Calculated properties

Formula  Space group  System  Method  Remark  Result
gaseous Al(CH2CHCH2)Cl2  -  N2 bath gas at 100 Pa, reactant at 10 Pa  unimolecular rate theory on CCSD(T)//PBE0-D3(BJ)  the same calculation in ωB97M-V missed its lab check on main-group rates  log k upper limit (base 10, k in s⁻¹) for total one-step unimolecular decomposition at 100 °C -14.9; log k upper limit (base 10, k in s⁻¹) for total one-step unimolecular decomposition at 200 °C -9.0; log k upper limit (base 10, k in s⁻¹) for total one-step unimolecular decomposition at 300 °C -5.2; log k upper limit (base 10, k in s⁻¹) for total one-step unimolecular decomposition at 400 °C -2.4; lower bound on decomposition temperature T_dec, defined by a total one-step unimolecular rate of 0.01 s⁻¹ 415 °C
Nb_Hf substitutional defect in an Ru(0001)/amorphous HfO2/Ru(0001) metal-insulator-metal stack  -  d = 2.5 Å from the electrode's outermost plane, interface 1, 5 O + 3 Ru coordination, 10.5×10¹³ cm^-2  HSE06  one site in one model; run without spin; only its sign was checked against measurements  change in electron barrier height, ΔΦ_B,n (positive = higher EWF) 0.14 eV
gas-phase dissociative ionization e⁻ + Te(OH)(OEt) → Te(OEt) + OH⁺ + 2 e⁻  -  -  PBE0-D3(BJ)//ωB97X-D3(BJ)  not checked against measurements  thermodynamic threshold energy at 0 K 15.72 eV
gas-phase reaction AlH3(py) → AlH3 + pyridine  -  py: pyridine  a collision-limit estimate on ωB97M-V//PBE0-D3(BJ)  not checked against measurements  log10(k∞,max/s⁻¹) at 200 °C 2.8; log10(k∞,max/s⁻¹) at 300 °C 5.2; log10(k∞,max/s⁻¹) at 400 °C 6.8
ordered Hf0.5Zr0.5O2  Pc  N–F complex (N_{O}–F_{O}), polar orthorhombic phase, Hf and Zr in alternate (001) planes, charge +2, on the O site with 2 Hf at 2.04 to 2.13 Å and 1 Zr at 2.17 Å and the O site with 2 Zr at 2.04 to 2.16 Å and 1 Hf at 2.13 Å, atom: N with 1 O at 1.55 Å, 2 Zr at 2.16 to 2.17 Å and 1 Hf at 2.30 Å, part of the defect  PBEsol ΔSCF on r²SCAN geometries  such values missed their lab check  N 1s BE shift referenced to the nitrogen-on-oxygen defect with charge -1 2.81 eV
the reaction SiH2I2* → SiH2I* + I* on Si-terminated tetragonal MoSi2(112) precovered with 12.1 O per nm²  -  1.24 nm² cell  optB88-vdW//rev-vdW-DF2  not checked against measurements; the surface itself rearranges; the layer has a lower arrangement that the search missed; may include a further rebuilding of the surface  surface reaction energy ΔE, each adsorbate in its own cell -0.33 eV
decomposition of chemisorbed or physisorbed SiF4 to surface-bound SiF3 and F on Co/Si-terminated CoSi(100)  -  -  optB88-vdW//rev-vdW-DF2  the same calculation in rev-vdW-DF2 missed its lab check; DFT didn't follow the whole path  activation barrier relative to the adsorbed reactant 0.86 eV; transition-state energy referenced to the vapour-phase reactant 0.56 eV
amorphous 1:1:4 indium-gallium-zinc oxide  -  Zn atom (bonded to 4 O; 3.38 Å from the defect) at an O vacancy (charge 0; the missing O was bonded to 1 Ga and 2 Zn; nearest metals Ga at 1.5 Å, Zn at 1.7 Å, Zn at 1.7 Å, Zn at 3.4 Å and Zn at 3.4 Å)  HSE06 on r²SCAN geometries  such values missed their lab check; a learned potential made the glass; the sign means little, as η is near 1  ⁶⁷Zn NQCC (C_Q) 16.1 MHz
polar orthorhombic (Pca21) Hf0.5Zr0.5O2 with C on 3.12% of the cation sites  -  stress-free, one quasi-random Zr16Hf15CO64 cell, single domain, axis 1 the long one and 3 along the polarization as counted from fluorite  r²SCAN+rVV10  -  clamped-ion piezoelectric stress constant e33 0.60 C/m²; ionic contribution to the piezoelectric coefficient e33 -1.77 C/m²; clamped-ion elastic stiffness constant c33 447 GPa
isolated system of two neutral tungsten atoms  -  head-on impact, CM-frame energies, lowest electronic state obtained  scalar-relativistic PBE0  not checked against measurements  minimum interatomic separation R_min in a collision at 300 eV 0.975 angstrom; minimum interatomic separation R_min in a collision at 1000 eV 0.755 angstrom; minimum interatomic separation R_min in a collision at 3000 eV 0.576 angstrom
interstitial H defect in the near-interface region of model 2 of the SiO2/Si(001) stack  -  5.3 Å into the amorphous SiO2 from interface 1, bonded to 1 O at charge +1, bonded to 1 Si at charge -1, Fermi level at the VBM of Si, against H2 molecules  r2SCAN  one site in one model; not checked against measurements  formation energy, charge state +1 1.20 eV; formation energy, charge state 0 2.26 eV
copper (110) surface, bare before adsorption, with 16.7 × 10¹⁴ Cl atoms/cm² adsorbed  -  removal of one surface atom as CuCl2(g), 0.72 nm² supercell  RPBE//r²SCAN+rVV10  not checked against measurements; a rebuilt layer, which a real surface needn't reach; an upper bound  ΔE_removal at the most favorable site found, with any ligands drawn from the surface 0.82 eV